1. AlMo<sub>7</sub> (P4/mmm): PET-OMat-S (machine-learned potential) C<sub>44</sub> 77.24 GPa, Poisson's ratio (Voigt–Reuss–Hill average) 0.340, speed of sound (longitudinal, polycrystalline) 5.898 km/s, transverse wave speed c<sub>T</sub> in a polycrystalline solid 2.904 km/s, Debye temperature Θ<sub>D</sub> from the average sound velocity 388.1 K
2. TaAs2 (P6222): HSE06 DOS near E<sub>F</sub> (about ±0.4 eV) 0.434 states/eV per atom, highest zone-center phonon frequency of the computed cell 221.0 1/cm
3. BaCuSn (P63/mmc): r2SCAN C<sub>33</sub> 64.91 GPa, C<sub>44</sub> 21.00 GPa, Poisson's ratio (Voigt–Reuss–Hill average) 0.324, speed of sound (longitudinal, polycrystalline) 3.377 km/s, transverse wave speed c<sub>T</sub> in a polycrystalline solid 1.725 km/s, Debye temperature Θ<sub>D</sub> from the average sound velocity 184.8 K
4. In<sub>3</sub>Ga<sub>2</sub>Bi<sub>5</sub> (R3m), at the lattice parameters of In<sub>3</sub>Ga<sub>2</sub>Sb<sub>5</sub>: r²SCAN+SOC DOS near E<sub>F</sub> (about ±0.2 eV) 0.084 states/eV per atom
5. Sn<sub>3</sub>WSSe<sub>7</sub> (Pm): HSE06 calculated band gap 0.00 eV
6. LiTiCu<sub>4</sub> (F-43m): HSE06 (remark: without LO-TO splitting) ω<sub>max</sub>(Γ) 350 1/cm
7. La2SeS3 (Imm2): r2SCAN enthalpy of formation -2.11 eV atom⁻¹
8. Li<sub>2</sub>NaZnF<sub>6</sub> (I4/m): PBEsol wavenumber of the lowest-lying optical phonon at the Brillouin zone centre (negative if imaginary) -208.9 1/cm
9. In<sub>6</sub>Al<sub>2</sub>O (Fm-3m): PBEsol (remark: without LO-TO splitting) ω<sub>max</sub>(Γ) 199 1/cm
10. In<sub>2</sub>Al<sub>2</sub>P<sub>3</sub>As (R3m): PBEsol enthalpy of formation -0.34 eV atom⁻¹
11. KNa2InCl6 (R-3): PET-OMAD-S+D3(BJ) (machine-learned potential) average volume per atom 26.5 Å³ per atom
12. MnP-type WP (Pnma), +1% uniaxial strain along [100]: MACE-MPA-0 (machine-learned potential) elastic strain energy 1.214 meV per atom, longitudinal stress in uniaxial tension (+) or compression (−) 2.725 GPa